rhombohedral Ag3 F1 S1 (space group R3) by DFT (r2SCAN) => high-frequency dielectric constant 6.49, ε_ion 5.63, refractive index 2.55, birefringence δ 0.017, R (below Eg) 0.190, electronic contribution to the polarizability 14.9 Å³ per formula unit
PrOI (space group P4/nmm) by r2SCAN and r2SCAN+rVV10 => high-frequency dielectric constant 4.50, ε_ion 6.09, refractive index 2.12, birefringence δ 0.150, R (below Eg) 0.129, electronic contribution to the polarizability 9.98 Å³ per formula unit
orthorhombic Gd2 O7 Ti2 (space group Cmc2_1) by hybrid DFT (HSE06) => high-frequency dielectric constant 4.58, refractive index 2.14, birefringence δ 0.030, R (below Eg) 0.132, electronic contribution to the polarizability 17.2 Å³ per formula unit; vs expt.: Gd2 O7 Ti2 (Fd-3m): refractive index = 2.34 (film, approximate)
NaLuCl4 (space group Pbcn) by hybrid DFT (HSE06) => high-frequency dielectric constant 2.71, refractive index 1.65, birefringence δ 0.038, R (below Eg) 0.060, electronic contribution to the polarizability 13.5 Å³ per formula unit
hexagonal Bi1 N1 Sr3 (space group P6_3/mmc) by r2SCAN and r2SCAN+rVV10 => high-frequency dielectric constant 9.14, ε_ion 13.6, refractive index 3.02, birefringence δ 0.203, R (below Eg) 0.253, electronic contribution to the polarizability 25.4 Å³ per formula unit
h-WO3 (space group P6_3/mcm) by DFT (r2SCAN) (remark: has imaginary modes) => high-frequency dielectric constant 5.04, refractive index 2.24, birefringence δ 0.288, R (below Eg) 0.147, electronic contribution to the polarizability 8.23 Å³ per formula unit, largest ωLO among the polar modes 1057 1/cm; vs expt.: WO3 (P21/c): electronic permittivity = 5 (300 K), refractive index = 2.5 (single crystal, 298 K, mean of principal indices, modified Chaulnes method), size of the birefringence = 0.42 (single crystal, 298 K, maximum birefringence, modified Chaulnes method)
tetragonal As1 In1 S4 (space group I-4) by hybrid DFT (HSE06) => high-frequency dielectric constant 5.20, refractive index 2.28, birefringence δ 0.054, R (below Eg) 0.152, electronic contribution to the polarizability 21.1 Å³ per formula unit
rhombohedral Ca1 Cs4 F12 Mg3 (space group R-3m) by hybrid DFT (HSE06) => high-frequency dielectric constant 2.18, refractive index 1.48, birefringence δ 0.007, R (below Eg) 0.037, electronic contribution to the polarizability 22.6 Å³ per formula unit
orthorhombic B1 Mg2 O5 Sc1 (space group Pbam) by DFT (r2SCAN) => high-frequency dielectric constant 3.24, ε_ion 7.45, refractive index 1.80, birefringence δ 0.042, R (below Eg) 0.082, electronic contribution to the polarizability 9.19 Å³ per formula unit
2H-AgFeO2 (space group P63/mmc) by hybrid DFT (HSE06) => high-frequency dielectric constant 6.12, refractive index 2.47, birefringence δ 0.132, R (below Eg) 0.180, electronic contribution to the polarizability 7.52 Å³ per formula unit
trigonal F6 Mg2 Sr1 (space group P-31m) by hybrid DFT (HSE06) => high-frequency dielectric constant 1.91, refractive index 1.38, birefringence δ 0.001, R (below Eg) 0.026, electronic contribution to the polarizability 6.84 Å³ per formula unit
rhombohedral Ag1 F6 Ru1 (space group R-3) by r2SCAN and HSE06 => high-frequency dielectric constant 3.38, ε_ion 1.82, refractive index 1.84, birefringence δ 0.089, R (below Eg) 0.087, electronic contribution to the polarizability 12.4 Å³ per formula unit
orthorhombic Cl1 O1 Ti1 (space group Pmmn) by hybrid DFT (HSE06) => high-frequency dielectric constant 3.75, refractive index 1.94, birefringence δ 0.178, R (below Eg) 0.102, electronic contribution to the polarizability 5.86 Å³ per formula unit
monoclinic F8 Ge3 (space group P2_1/c) by r2SCAN and r2SCAN+rVV10 => high-frequency dielectric constant 2.75, ε_ion 16.5, refractive index 1.66, birefringence δ 0.071, R (below Eg) 0.061, electronic contribution to the polarizability 12.6 Å³ per formula unit
rhombohedral K1 Lu1 S2 (space group R-3m) by hybrid DFT (HSE06) => high-frequency dielectric constant 4.36, refractive index 2.09, birefringence δ 0.226, R (below Eg) 0.124, electronic contribution to the polarizability 12.5 Å³ per formula unit
orthorhombic Ca3 Ga4 O9 (space group Cmm2) by hybrid DFT (HSE06) => high-frequency dielectric constant 3.12, refractive index 1.77, birefringence δ 0.001, R (below Eg) 0.077, electronic contribution to the polarizability 21.1 Å³ per formula unit